DFT results

Within PET-OMat-S (machine-learned potential), orthorhombic FeCo₉ [#38] (-3% axial strain in the [010] direction) is found to have an elastic strain energy of 8.148 meV/atom and a longitudinal stress in uniaxial tension (+) or compression (−) of -8.387 GPa.